When Sr5Sn2P6 [Pbam] is calculated with r2SCAN+rVV10, the occupation n_5s per Sn atom is 1.3, the DOS-weighted average of E − E_VBM over occupied Sn 5s states is -8.34 eV, the occupation n_5p per Sn atom is 2.4, the occupation n_3p per P atom is 4.4 and the DOS-weighted average of E − E_VBM over occupied P 3p states is -1.86 eV. When Li2Tl2NpTe4 [C2/m] is calculated with r2SCAN+rVV10, the occupation n_6s per Tl atom is 1.9, the DOS-weighted average of E − E_VBM over occupied Tl 6s states is -4.43 eV, the occupation n_6p per Tl atom is 1.0, the occupation n_6d per Np atom is 2.4, the occupation n_5f per Np atom is 4.0 and the DOS-weighted average of E − E_VBM over occupied Np 5f states is -0.83 eV. When LaPt2Si3 [I4/mmm] is calculated with r2SCAN meta-GGA, the occupation n_3p per Si atom is 2.8 and the EF-referenced center of mass of the occupied Si 3p partial DOS is -3.85 eV. We ran r2SCAN meta-GGA on Ba2Ga3Te6O16F5 [P4/mbm] and found that its occupation n_5p per Ba atom is 5.9, its DOS-weighted average of E − E_VBM over occupied Ba 5p states is -10.26 eV, its occupation n_4s per Ga atom is 0.5, its DOS-weighted average of E − E_VBM over occupied Ga 4s states is -6.41 eV, its occupation n_4p per Ga atom is 0.7 and its DOS-weighted average of E − E_VBM over occupied Ga 4p states is -4.39 eV. We ran r2SCAN+rVV10 on C17H12FNO [P-1] and found that its occupation n_2p per C atom is 2.8, its DOS-weighted average of E − E_VBM over occupied C 2p states is -4.99 eV, its occupation n_1s per H atom is 0.7, its DOS-weighted average of E − E_VBM over occupied H 1s states is -6.13 eV, its occupation n_2p per O atom is 4.7 and its DOS-weighted average of E − E_VBM over occupied O 2p states is -3.41 eV. We ran r2SCAN meta-GGA on La4PtAu3 [Pmm2] and found that its occupation n_5d per La atom is 2.2, its EF-referenced center of mass of the occupied La 5d partial DOS is -2.29 eV, its occupation n_4f per La atom is 0.2, its EF-referenced center of mass of the occupied La 4f partial DOS is -2.29 eV, its occupation n_5d per Pt atom is 8.9 and its EF-referenced center of mass of the occupied Pt 5d partial DOS is -3.24 eV. When K-dawsonite (KAl(CO3)(OH)2) is calculated with r2SCAN meta-GGA, the occupation n_2p per C atom is 1.4, the DOS-weighted average of E − E_VBM over occupied C 2p states is -5.71 eV, the occupation n_2p per O atom is 5.0 and the DOS-weighted average of E − E_VBM over occupied O 2p states is -2.89 eV. We ran r2SCAN meta-GGA on K2Y4Cu4Se9 [C2/m] and found that its occupation n_3p per K atom is 6.0, its DOS-weighted average of E − E_VBM over occupied K 3p states is -14.07 eV, its occupation n_4d per Y atom is 1.9, its occupation n_3d per Cu atom is 9.8, its DOS-weighted average of E − E_VBM over occupied Cu 3d states is -1.97 eV and its occupation n_4p per Se atom is 4.9. When CuTa2Te4 [Pm] is calculated with r2SCAN meta-GGA, the occupation n_3d per Cu atom is 9.8, the EF-referenced center of mass of the occupied Cu 3d partial DOS is -2.74 eV, the occupation n_5d per Ta atom is 4.1, the EF-referenced center of mass of the occupied Ta 5d partial DOS is -2.36 eV, the occupation n_5s per Te atom is 1.8 and the EF-referenced center of mass of the occupied Te 5s partial DOS is -11.67 eV. When Ti6VSn [Amm2] is calculated with r2SCAN meta-GGA, the occupation n_3d per Ti atom is 2.9, the EF-referenced center of mass of the occupied Ti 3d partial DOS is -1.37 eV, the occupation n_3d per V atom is 3.8, the EF-referenced center of mass of the occupied V 3d partial DOS is -1.40 eV, the occupation n_5s per Sn atom is 1.4 and the EF-referenced center of mass of the occupied Sn 5s partial DOS is -8.41 eV. We ran r2SCAN meta-GGA on CoAuTe2 [R-3m] and found that its occupation n_3d per Co atom is 7.9, its EF-referenced center of mass of the occupied Co 3d partial DOS is -2.10 eV, its occupation n_5d per Au atom is 9.7, its EF-referenced center of mass of the occupied Au 5d partial DOS is -3.89 eV, its occupation n_5s per Te atom is 1.8 and its EF-referenced center of mass of the occupied Te 5s partial DOS is -12.19 eV. We ran r2SCAN+rVV10 on Co3PtSe8 [C2/m] and found that its occupation n_3d per Co atom is 7.7, its EF-referenced center of mass of the occupied Co 3d partial DOS is -1.59 eV, its occupation n_5d per Pt atom is 8.4, its EF-referenced center of mass of the occupied Pt 5d partial DOS is -4.00 eV, its occupation n_4p per Se atom is 4.3 and its EF-referenced center of mass of the occupied Se 4p partial DOS is -3.41 eV. When CsS2IO8 [C2/m] is calculated with r2SCAN meta-GGA, the occupation n_2p per O atom is 4.8 and the DOS-weighted average of E − E_VBM over occupied O 2p states is -2.99 eV. We ran r2SCAN+rVV10 on Ag2ScGaSe4 [I-4] and found that its occupation n_4d per Ag atom is 9.8, its DOS-weighted average of E − E_VBM over occupied Ag 4d states is -2.89 eV, its occupation n_3d per Sc atom is 1.6, its DOS-weighted average of E − E_VBM over occupied Sc 3d states is -1.88 eV, its occupation n_4s per Ga atom is 1.0 and its DOS-weighted average of E − E_VBM over occupied Ga 4s states is -7.38 eV. When LaPd2Au3 [P6/mmm] is calculated with r2SCAN meta-GGA, the occupation n_5d per La atom is 1.9, the EF-referenced center of mass of the occupied La 5d partial DOS is -3.30 eV, the occupation n_4f per La atom is 0.2, the EF-referenced center of mass of the occupied La 4f partial DOS is -2.51 eV, the occupation n_4d per Pd atom is 9.4 and the EF-referenced center of mass of the occupied Pd 4d partial DOS is -2.84 eV. When Pt2ZrIn [P63/mmc] is calculated with r2SCAN meta-GGA, the occupation n_5p per In atom is 2.3 and the EF-referenced center of mass of the occupied In 5p partial DOS is -3.46 eV. We ran r2SCAN meta-GGA on MgPd6Au5 [Cmmm] and found that its occupation n_4d per Pd atom is 9.5, its EF-referenced center of mass of the occupied Pd 4d partial DOS is -2.13 eV, its occupation n_5d per Au atom is 9.7 and its EF-referenced center of mass of the occupied Au 5d partial DOS is -3.81 eV. When La2AgZn7 [P-4m2] is calculated with r2SCAN meta-GGA, the occupation n_3d per Zn atom is 10 and the EF-referenced center of mass of the occupied Zn 3d partial DOS is -7.30 eV. When RbCmP4O12 [C2/c] is calculated with r2SCAN meta-GGA, the occupation n_4p per Rb atom is 6.0, the DOS-weighted average of E − E_VBM over occupied Rb 4p states is -8.80 eV, the Cm 6d orbital occupancy per atom is 1.1, the center of gravity of occupied Cm 6d states relative to the valence band edge Ev is -4.18 eV, the Cm 5f orbital occupancy per atom is 7.1 and the center of gravity of occupied Cm 5f states relative to the valence band edge Ev is -0.32 eV. We ran r2SCAN meta-GGA on NdB4 [P4/mbm] and found that its occupation n_5d per Nd atom is 2.0, its EF-referenced center of mass of the occupied Nd 5d partial DOS is -3.82 eV, its occupation n_2p per B atom is 2.4 and its EF-referenced center of mass of the occupied B 2p partial DOS is -4.92 eV. We ran r2SCAN+rVV10 on SrCuScTe3 [P21/m] and found that its occupation n_3d per Cu atom is 9.8, its DOS-weighted average of E − E_VBM over occupied Cu 3d states is -2.48 eV, its occupation n_3d per Sc atom is 1.7, its DOS-weighted average of E − E_VBM over occupied Sc 3d states is -2.76 eV, its occupation n_5s per Te atom is 1.8 and its DOS-weighted average of E − E_VBM over occupied Te 5s states is -11.33 eV. We ran r2SCAN meta-GGA on TaVIr2Ge2 [Pm] and found that its occupation n_5d per Ta atom is 3.8, its DOS-weighted average of E − E_VBM over occupied Ta 5d states is -2.63 eV, its occupation n_3d per V atom is 3.8, its DOS-weighted average of E − E_VBM over occupied V 3d states is -1.67 eV, its occupation n_5d per Ir atom is 7.9 and its DOS-weighted average of E − E_VBM over occupied Ir 5d states is -3.42 eV. We ran r2SCAN meta-GGA on Ca2Pd2Au [C2/c] and found that its occupation n_4d per Pd atom is 9.6, its EF-referenced center of mass of the occupied Pd 4d partial DOS is -2.71 eV, its occupation n_5d per Au atom is 9.8 and its EF-referenced center of mass of the occupied Au 5d partial DOS is -4.66 eV. We ran r2SCAN meta-GGA on Zr3Pd4Cu2 [C2/m] and found that its occupation n_4d per Zr atom is 3.0, its EF-referenced center of mass of the occupied Zr 4d partial DOS is -2.68 eV, its occupation n_4d per Pd atom is 9.2, its EF-referenced center of mass of the occupied Pd 4d partial DOS is -3.65 eV, its occupation n_3d per Cu atom is 9.7 and its EF-referenced center of mass of the occupied Cu 3d partial DOS is -3.16 eV.